Computed values

InSc2Al4N7 [R3m, rhombohedral], -2% (0001) biaxial strain by BEEF-vdW -> calculated E_g (direct) 1.553 eV
C22H10Cl4N2 [P-1, triclinic], at a pressure of 1 GPa by rVV10 (remark: doubtful) -> directionally averaged hole effective mass (harmonic mean) 1.959 m_e
Mg3HgN2O [P4/mmm] by TM -> formation energy -1.0 eV atom⁻¹
WGe4C5 [R3m, rhombohedral] by r²SCAN -> formation energy 0.4 eV atom⁻¹
FeRuPd2 [P3m1] by SevenNet-l3i5 (machine-learned potential) -> formation energy 0.2 eV atom⁻¹
V5CrMn6 [Immm, orthorhombic] by GGA-PBEsol -> density of states N(E) averaged over approximately E_F ± 0.4 eV 0.706 states/eV per atom
MgCu2TiO4 [I-4, tetragonal] by r²SCAN -> average electron effective mass 0.52 m_e
Pb2Sn2MgS5 [R3m, rhombohedral] by PET-OMat-S (machine-learned potential) -> V/N 24 A^3/atom